Calculations on a (110) slab of AuBi intermetallic [#225] (slab thickness = 18.6 Å) with SevenNet-l3i5 (machine-learned potential) yield a surface formation energy of 0.53 J/m2.

Calculations on a (10-10) slab of Ir2Rh intermetallic [#164] (slab thickness = 9.3 Å) with PET-OMAD-S (machine-learned potential) yield a surface formation energy of 2.95 J/m2.